DFT results

compound, space group, theory, ionisation energy by HSE06 [eV], electron affinity by HSE06 [eV]
(110)-oriented ordered CsGa0.5Al0.5Te2 surface, #121, "HSE06, as a correction to r2SCAN+rVV10", 3.31, 1.21